At the LAK on r2SCAN geometries level, an O atom (bonded to 3 Ga at 1.80 to 1.88 Å) in glassy Ga2O3 (non-defective cell, melt-quench realization 1) (remark: such values missed their lab check; a learned potential made the glass) shows a NQCC C_Q for ¹⁷O of 4.94 MHz.
According to HSE06 on r2SCAN geometries, an O atom (bonded to 1 In, 1 Ga and 2 Zn; to 1 In, 1 Ga and 1 Zn without the defect; 3.05 Å from the defect) at an O vacancy (charge +2; the missing O was bonded to 2 In and 1 Ga; nearest metals Ga at 2.0 Å, In at 2.4 Å, Zn at 2.8 Å, Ga at 2.8 Å and In at 2.8 Å) in amorphous InGaZnO4 of low density (4.75 g/cm³) (remark: such values missed their lab check; a learned potential made the glass; includes a lasting rearrangement of the glass) has a NQCC C_Q for ¹⁷O of -2.52 MHz.